Relaxed structures from a DFT study of N(CH3)2 adsorbed on Ru/Si-terminated CsCl-type RuSi(110) precovered with 6.2 C per nm²

They can include metastable forms and reference structures, such as a clean host or a free molecule. Learned potentials proposed many of the starting structures, and made any amorphous part.

A slab (C8H6NRu32Si32), relaxed in rev-vdW-DF2 with the first 32 atoms held:
79
Lattice="10.1525 0 0 -3.3842 9.5719 0 0 0 22.5" pbc="T T F"
Ru 0.846 1.196 6
Si 3.384 1.196 6
Ru 5.922 1.196 6
Si 8.46 1.196 6
Si 0 3.59 6
Ru 2.538 3.59 6
Si 5.076 3.59 6
Ru 7.614 3.59 6
Ru -0.846 5.982 6
Si 1.692 5.982 6
Ru 4.23 5.982 6
Si 6.768 5.982 6
Si -1.692 8.375 6
Ru 0.846 8.375 6
Si 3.384 8.375 6
Ru 5.922 8.375 6
Si 0 0 8.072
Ru 2.538 0 8.072
Si 5.076 0 8.072
Ru 7.614 0 8.072
Ru -0.846 2.393 8.072
Si 1.692 2.393 8.072
Ru 4.23 2.393 8.072
Si 6.768 2.393 8.072
Si -1.692 4.786 8.072
Ru 0.846 4.786 8.072
Si 3.384 4.786 8.072
Ru 5.922 4.786 8.072
Ru -2.538 7.179 8.072
Si 0 7.179 8.072
Ru 2.538 7.179 8.072
Si 5.076 7.179 8.072
Ru 0.823 1.216 10.099
Ru 5.948 1.177 10.065
Si 5.105 3.531 10.128
Si 0.003 3.578 10.136
Ru 2.548 3.591 10.081
Ru 7.629 3.605 10.08
Ru -0.848 5.977 10.091
Si 1.647 5.99 10.148
Ru 4.245 5.977 10.087
Si 6.777 5.976 10.117
Ru 0.853 8.391 10.067
Si 3.385 8.387 10.142
Ru 5.928 8.38 10.088
Si 3.449 1.216 10.154
Si 8.437 1.239 10.19
Si -1.662 8.347 10.15
Ru 2.484 7.189 12.021
Ru -0.827 9.566 12.046
Ru 0.795 4.73 12.076
Ru 5.849 4.705 12.118
Ru 7.587 7.182 12.083
Ru 4.246 9.534 12.146
Ru 9.302 2.351 12.167
Ru 4.212 2.479 12.162
Si 3.091 4.664 12.191
C 0.906 1.225 12.345
Si 8.19 4.437 12.335
Si 5.259 7.426 12.311
Si 6.654 9.332 12.312
C -0.888 5.917 12.389
C 4.228 6.004 12.382
C 0.938 8.456 12.367
Si 1.878 2.694 12.694
Si 5.193 0.446 12.859
C 5.941 3.045 13.052
Si -0.303 7.405 13.274
Si 7.46 2.087 13.603
C 6.744 0.409 13.857
N -0.213 7.306 14.979
H -1.011 5.354 15.069
H 0.444 9.297 15.24
C -0.465 6.068 15.699
C 0.392 8.349 15.793
H 0.48 5.587 16.018
H 1.417 8.081 16.11
H -1.072 6.268 16.599
H -0.218 8.523 16.697

A slab (C8H6NRu32Si32), relaxed in rev-vdW-DF2 with the first 32 atoms held:
79
Lattice="10.1525 0 0 -3.3842 9.5719 0 0 0 22.5" pbc="T T F"
Ru 0.846 1.196 6
Si 3.384 1.196 6
Ru 5.922 1.196 6
Si 8.46 1.196 6
Si 0 3.59 6
Ru 2.538 3.59 6
Si 5.076 3.59 6
Ru 7.614 3.59 6
Ru -0.846 5.982 6
Si 1.692 5.982 6
Ru 4.23 5.982 6
Si 6.768 5.982 6
Si -1.692 8.375 6
Ru 0.846 8.375 6
Si 3.384 8.375 6
Ru 5.922 8.375 6
Si 0 0 8.072
Ru 2.538 0 8.072
Si 5.076 0 8.072
Ru 7.614 0 8.072
Ru -0.846 2.393 8.072
Si 1.692 2.393 8.072
Ru 4.23 2.393 8.072
Si 6.768 2.393 8.072
Si -1.692 4.786 8.072
Ru 0.846 4.786 8.072
Si 3.384 4.786 8.072
Ru 5.922 4.786 8.072
Ru -2.538 7.179 8.072
Si 0 7.179 8.072
Ru 2.538 7.179 8.072
Si 5.076 7.179 8.072
Ru 0.876 1.202 10.073
Ru 5.922 1.197 10.068
Si -0.023 3.545 10.125
Ru 2.52 3.601 10.088
Si 5.081 3.574 10.14
Ru 7.643 3.639 10.058
Ru -0.815 6.042 10.069
Ru 4.225 5.97 10.081
Si 6.785 5.974 10.149
Ru 0.846 8.41 10.084
Si 3.403 8.404 10.119
Ru 5.928 8.355 10.092
Si 3.395 1.191 10.151
Si 8.457 1.173 10.18
Si 1.7 5.937 10.16
Si -1.746 8.361 10.17
Ru 2.515 7.184 12.041
Ru 9.256 2.317 12.104
Ru 4.234 2.472 12.121
Ru 5.854 4.701 12.124
Ru 0.686 4.754 12.086
Ru 7.618 7.096 12.13
Ru 4.29 9.519 12.137
Ru -0.94 9.555 12.114
Si 0.003 7.017 12.195
C 2.47 3.563 12.329
C 4.208 5.942 12.311
Si 5.28 7.392 12.318
C 0.873 8.572 12.33
Si 5.358 0.428 12.395
Si 1.393 2.135 12.432
Si 8.156 4.34 12.511
Si 6.656 9.288 12.761
C 5.899 2.96 13.01
C -1.053 5.796 13.023
Si 2.903 5.073 13.257
Si 7.365 1.893 13.435
C 1.205 0.677 13.556
N 3.05 4.977 14.952
H 2.1 3.094 15.113
H 3.943 6.884 15.104
C 2.705 3.787 15.713
C 3.78 5.981 15.71
H 3.616 3.248 16.038
H 4.767 5.596 16.035
H 2.123 4.06 16.61
H 3.21 6.275 16.608

A slab (C6Ru32Si32), relaxed in rev-vdW-DF2 with the first 32 atoms held:
70
Lattice="10.1525 0 0 -3.3842 9.5719 0 0 0 22.5" pbc="T T F"
Ru 0.846 1.196 6
Si 3.384 1.196 6
Ru 5.922 1.196 6
Si 8.46 1.196 6
Si 0 3.59 6
Ru 2.538 3.59 6
Si 5.076 3.59 6
Ru 7.614 3.59 6
Ru -0.846 5.982 6
Si 1.692 5.982 6
Ru 4.23 5.982 6
Si 6.768 5.982 6
Si -1.692 8.375 6
Ru 0.846 8.375 6
Si 3.384 8.375 6
Ru 5.922 8.375 6
Si 0 0 8.072
Ru 2.538 0 8.072
Si 5.076 0 8.072
Ru 7.614 0 8.072
Ru -0.846 2.393 8.072
Si 1.692 2.393 8.072
Ru 4.23 2.393 8.072
Si 6.768 2.393 8.072
Si -1.692 4.786 8.072
Ru 0.846 4.786 8.072
Si 3.384 4.786 8.072
Ru 5.922 4.786 8.072
Ru -2.538 7.179 8.072
Si 0 7.179 8.072
Ru 2.538 7.179 8.072
Si 5.076 7.179 8.072
Ru 0.83 1.21 10.096
Ru 5.953 1.186 10.061
Si 5.107 3.534 10.129
Si 0.005 3.58 10.14
Ru 2.547 3.599 10.082
Ru 7.63 3.609 10.081
Ru -0.847 5.983 10.08
Si 1.65 5.99 10.147
Ru 4.232 5.987 10.09
Si 6.779 5.984 10.128
Si -1.667 8.36 10.147
Ru 0.858 8.396 10.053
Si 3.386 8.395 10.137
Ru 5.935 8.382 10.091
Si 3.444 1.225 10.152
Si 8.439 1.239 10.193
Ru 2.455 7.216 12.032
Ru -0.777 9.569 12.037
Ru 0.799 4.743 12.089
Ru 5.849 4.717 12.119
Ru -2.536 7.191 12.093
Ru 4.242 9.522 12.147
Ru 9.319 2.346 12.162
Ru 4.217 2.481 12.166
Si 3.105 4.656 12.192
Si 8.194 4.429 12.333
C -0.89 5.928 12.321
Si 5.284 7.419 12.324
C 0.922 8.458 12.297
Si 6.65 9.347 12.311
C 0.941 1.215 12.353
C 4.215 6.021 12.378
Si 1.876 2.703 12.736
Si 5.168 0.447 12.912
C 5.951 3.047 13.039
Si -0.162 7.265 13.408
Si 7.463 2.072 13.588
C 6.739 0.402 13.861
